Simulation summary

| Crystal | Symmetry | Functional | Remark | Energy of mixing from K2CaBr4 and K2CaI4 in the C2/m structure [meV/atom] |
|---|---|---|---|---|
| monoclinic CaK$_{2}$I$_{3}$Br | No. 8 | optB86b-vdW | doubtful: it includes the strain energy of another functional's geometry | -5.421 |